DFT results

Task: estimate the r2SCAN result for Zn3BO3As (R3c, no. 161).
Answer: heat of formation -1.37 eV/atom

Task: estimate the r2SCAN+rVV10 result for Cs2Te5 (Cmcm, no. 63).
Answer: heat of formation -0.69 eV/atom